* B2 RuTi (No. 221), (110) surface plane, t_film = 8.6 Å: DFT (PBEsol) average nearest-neighbor distance 2.577 angstrom, film thickness measured between the outermost atomic centers 6.474 angstrom, separation of the closest pair of atoms 2.513 angstrom
* Al3Ga5Te4Se2S2, freestanding sheet: DFT (PBEsol) average nearest-neighbor distance 2.459 angstrom, distance between the outermost atomic planes 5.143 angstrom, unit-cell parameter a 7.740 angstrom, b lattice parameter 13.32 angstrom, average distance between Ga and its 4 nearest neighbours 2.533 angstrom, average distance between Al and its 4 nearest neighbours 2.509 angstrom
* AgAl (P-6m2), (11-20) surface, 8.9 Å film: DFT (PBE) average nearest-neighbor distance 2.719 angstrom, film thickness measured between the outermost atomic centers 7.182 angstrom, separation of the closest pair of atoms 2.675 angstrom
* InGaZnO4 (No. 160), (11-20) surface plane, t_film = 8.2 Å: DFT (LDA) average nearest-neighbor distance 1.924 angstrom, film thickness measured between the outermost atomic centers 6.750 angstrom, separation of the closest pair of atoms 1.834 angstrom
* anti-CdCl2-type Cs2O, (11-20) surface plane, t_film = 4.1 Å: DFT (r2SCAN) average nearest-neighbor distance 2.641 angstrom, film thickness measured between the outermost atomic centers 2.780 angstrom, separation of the closest pair of atoms 2.641 angstrom
* Ge2STe (No. 8), (010) surface plane, t_film = 6.0 Å: DFT (PBE) average nearest-neighbor distance 2.508 angstrom, film thickness measured between the outermost atomic centers 4.193 angstrom, separation of the closest pair of atoms 2.225 angstrom
* Ge4H, freestanding sheet, outermost H replaced by Br: DFT (PBEsol) average nearest-neighbor distance 2.398 angstrom, distance between the outermost atomic planes 15.20 angstrom, distance from a substituted site to the nearest host atom in the film 2.313 angstrom
* Au2S3 (No. 43): DFT (PBEsol) (remark: doubtful) average nearest-neighbor distance 2.363 angstrom, separation of the closest pair of atoms 2.361 angstrom